Q: What does r2SCAN give for K2MnTe2 (Ibam)?
A: The lattice mismatch strain with Fe(001) at the best simple match is 23.4 %.